Calculated properties

PBEsol predicts that ordered Mg0.5Cd0.5SnO3 (R3, No. 146) has an electron band mass of 0.22 m_0.
PBEsol gives ZnCd2CaSe4 (R3m, No. 160) an electron band mass of 0.10 m_0.
optB86b-vdW gives Fr2AgGaF6 (Fm-3m) an electron band mass of 0.40 m_0.
AM05 gives SnHgCuLiS4 (I-4, No. 82) an electron band mass of 0.12 m_0.
MS1 gives Li2KF3 (Immm, No. 71) an electron band mass of 0.65 m_0.
r2SCAN predicts that Zn2SrP2 (P-3m1, No. 164) (under 12 GPa) has an electron band mass of 0.34 m_0.
r2SCAN+D3(BJ) predicts that Ta2Ca2BaO8 (R3m, No. 160) has an electron band mass of 0.47 m_0.
r2SCAN predicts that ordered Cd0.2Mg0.8S0.8Se0.2 (R3m, No. 160) has an electron band mass of 0.25 m_0.
PBEsol predicts that ordered PbS0.25Se0.5Te0.25 (P4mm, No. 99) (remark: doubtful) has an electron band mass of 0.28 m_0.
rVV10 gives GeSb2S4 (R-3m, No. 166) an electron band mass of 0.22 m_0.
HSE06 gives ordered In0.2Al0.8Sb0.6As0.4 (R3m, No. 160) an electron band mass of 0.13 m_0.
HSE06 predicts that AuLaS2 (Pmma, No. 51) has an electron band mass of 0.44 m_0.
HSE06 gives GaBiS3 (P21/m, No. 11) an electron band mass of 0.42 m_0.
TASK gives ScFrO2 (I-42d, No. 122) an electron band mass of 0.35 m_0.
HSE06 gives ZnBe2Se2Te (I-4m2, No. 119) an electron band mass of 0.38 m_0.
PBEsol predicts that AgGaC4P2N2 (Cmm2) has an electron band mass of 1.65 m_0.